DFT results

Q: What does OFR2 give for orthorhombic ordered MgMo0.25W0.75N2 [Imm2] (remark: doubtful: it includes the strain energy of another functional's geometry)?
A: The MgMoN2–MgWN2 mixing energy (P63/mmc endmembers as reference) is -1.548 meV atom⁻¹.